Q: What does rev-vdW-DF2 give for monoclinic SnCdO2 (space group P2_1/m)?
A: The formation energy is -1.2 eV atom⁻¹.

Task: estimate the LAK result for Ir2N (space group P63/mmc).
Answer: average DOS within approximately ±0.2 eV of the Fermi level 0.920 states/eV per atom